DFT results

Ga1 In2 Sb3 in #156, ε_biax = +2% in the (0001) plane by MACE-MPA-0 (machine-learned potential) -> strain energy 7.243 meV/atom, average of the two in-plane principal stresses (tension taken as positive) 1.657 GPa
Co2Ni3Si10 in Immm, -1.5% uniaxial strain along [100] by SevenNet-l3i5 (machine-learned potential) -> strain energy 0.836 meV/atom, stress along the uniaxial loading direction (positive for tension) -1.340 GPa
Al2 Bi1 O6 Sc1 in #146, +1.6% uniaxial strain parallel to [11̄00] by PET-MAD-S 1.6+D3(BJ) (machine-learned potential) -> strain energy 2.381 meV/atom, stress along the uniaxial loading direction (positive for tension) 4.581 GPa
C3 N1 Ta4 in #42, sheared by +3.38% between the [100] and [010] axes by r2SCAN+rVV10 (remark: doubtful: it includes the strain energy of another functional's geometry) -> strain energy 5.326 meV/atom
Hf3 N4 Zr1 in #139, ε_biax = -1.2% in the (110) plane by PET-OMat-S (machine-learned potential) -> strain energy 4.958 meV/atom, average of the two in-plane principal stresses (tension taken as positive) -5.731 GPa
As3 In8 P5 in #6, +0.8% uniaxial strain parallel to [100] by GFN1-xTB (tight binding) -> strain energy 0.447 meV/atom, stress along the uniaxial loading direction (positive for tension) 0.714 GPa
dhcp Ag, under biaxial strain of +2.4% in the (0001) plane, other dimensions fixed by DFT (PBEsol) (remark: doubtful) -> strain energy 13.80 meV/atom
YSc2In2N5 in R3m, -0.75% uniaxial strain along [1-100] by SevenNet-l3i5+D3(BJ) (machine-learned potential) -> strain energy 0.585 meV/atom, stress along the uniaxial loading direction (positive for tension) -2.010 GPa
Al1 Ga2 In2 P5 in #160, ε_biax = -1.2% in the (0001) plane by GFN1-xTB (tight binding) -> strain energy 2.923 meV/atom, average of the two in-plane principal stresses (tension taken as positive) -1.678 GPa
Hf2 O8 Ti1 Zr1 in #25, ε_biax = -2% in the (001) plane by MACE-MPA-0 (machine-learned potential) -> strain energy 4.852 meV/atom, average of the two in-plane principal stresses (tension taken as positive) -1.901 GPa
Co1 Ge2 Ni3 Si2 in #6, ε_biax = +1.5% in the (001) plane by PET-MAD-S 1.6 (machine-learned potential) -> strain energy 4.178 meV/atom, average of the two in-plane principal stresses (tension taken as positive) 3.436 GPa
orthorhombic-II HfO₂, under biaxial strain of +2% in the (010) plane, other dimensions fixed by MACE-MPA-0+D3(BJ) (machine-learned potential) -> strain energy 14.86 meV/atom, average of the two in-plane principal stresses (tension taken as positive) 11.19 GPa
Al1 Ga1 In2 O6 in #8, ε_biax = +2% in the (001) plane by SevenNet-0 (machine-learned potential) -> strain energy 5.598 meV/atom, average of the two in-plane principal stresses (tension taken as positive) 3.774 GPa
Nb2 Se3 in #11, ε_biax = -1% in the (001) plane by SevenNet-0 (machine-learned potential) -> strain energy 1.500 meV/atom, average of the two in-plane principal stresses (tension taken as positive) -1.179 GPa
RuPt4 in I4/mmm, +1.5% biaxial strain in the (001) plane, other dimensions held by SevenNet-0 (machine-learned potential) -> strain energy 11.17 meV/atom, average of the two in-plane principal stresses (tension taken as positive) 7.504 GPa
Ge3Si in P-4m2, +2% uniaxial strain along [001] by r2SCAN meta-GGA -> strain energy 3.252 meV/atom, stress along the uniaxial loading direction (positive for tension) 2.275 GPa